Q: What does r2SCAN give for Ni<sub>4</sub>LaCaSi<sub>4</sub> [Cmmm, No. 65]?
A: The formation enthalpy is -0.7 eV/atom.

Q: What does r2SCAN give for Al<sub>16</sub>Ru<sub>8</sub>H [Pmm2, No. 25] (spin-unpolarized)?
A: The formation enthalpy is -0.7 eV/atom.

Task: estimate the HSEsol result for InMg<sub>13</sub>Te<sub>7</sub>Se<sub>7</sub> [P1, No. 1].
Answer: formation enthalpy -1.1 eV/atom

Task: estimate the HSE06 result for BiMgSbO6 [P312].
Answer: formation enthalpy -1.4 eV/atom

Task: estimate the r2SCAN result for ScBaGe [I4/mmm, No. 139].
Answer: formation enthalpy -0.7 eV/atom

Task: estimate the r²SCAN+rVV10 result for triclinic Rb₃LiHf₁₁Te₂₄ [P-1].
Answer: formation enthalpy -1.0 eV/atom

Task: estimate the HSEsol result for CuP<sub>3</sub> [I-42d, No. 122].
Answer: formation enthalpy -0.1 eV/atom

Q: What does PBEsol give for TiAl<sub>3</sub>Ga<sub>5</sub>O<sub>14</sub> [P1, No. 1]?
A: The formation enthalpy is -2.4 eV/atom.